First-principles data

Task: estimate the DFT-PBEsol result for Y2Ta2Rh3 intermetallic [R-3m, No. 166].
Answer: formation enthalpy -0.43 eV per atom

Task: estimate the PBEsol+D3(BJ) result for CBrN [P4/nmm, No. 129] (external pressure of 1.5 GPa).
Answer: computed E_gap 4.54 eV

Task: estimate the vdW-DF2 result for strontium zinc oxide [R-3m, No. 166].
Answer: incompressibility 63 GPa

Task: estimate the DFT-PBEsol result for LiAs3O8 [C2/m, No. 12] (remark: without LO-TO splitting).
Answer: ω_max(Γ) 977 cm-1

Task: estimate the PBEsol0 result for BaHfS4 [C2/c].
Answer: computed E_gap 3.48 eV

Task: estimate the r2SCAN+rVV10 result for Au3Sn [I4/mmm].
Answer: DOS near EF (about ±0.2 eV) 0.262 states/eV per atom and ⟨vF⟩ 9.394 10⁵ m/s

Q: What does DFT-r2SCAN give for Lu2ScNbO7 [Cmcm]?
A: The directionally averaged hole effective mass (harmonic mean) is 3.042 m0.

Task: estimate the LDA+U result for sodium hexafluorohafnate [Immm, No. 71] (remark: doubtful).
Answer: directionally averaged hole effective mass (harmonic mean) 3.704 m0